Calculated properties

Task: estimate the PET-OMat-S (machine-learned potential) result for tetragonal La<sub>2</sub>PtCuN [P4/mmm, no. 123] (remark: without LO-TO splitting).
Answer: highest Γ-point phonon frequency 638 1/cm

Q: What does GFN1-xTB (tight binding) give for Al6P5As [Pmm2]?
A: The G<sub>VRH</sub> is 36.30 GPa, the Hill Young's modulus E<sub>H</sub> is 92.79 GPa, the isotropic Poisson ratio (VRH) is 0.278, the calculated Vickers hardness (empirical relation) is 5.481 GPa, the polycrystalline longitudinal elastic wave velocity v<sub>l</sub> is 6.837 km/s and the aggregate shear-wave velocity V<sub>S</sub> is 3.790 km/s.

Q: What does HSE12s give for orthorhombic ZnAlGaO<sub>4</sub> [Imma, no. 74] (remark: doubtful: it includes the strain energy of another functional's geometry)?
A: The formation energy referenced to the Fd-3m phases of ZnGa<sub>2</sub>O<sub>4</sub> and ZnAl<sub>2</sub>O<sub>4</sub> is 7.944 meV/atom.

Task: estimate the r2SCAN+D3(BJ) result for tetragonal Be<sub>4</sub>Se<sub>3</sub>S [I4mm, no. 107].
Answer: atomic volume 17.8 Å³ per atom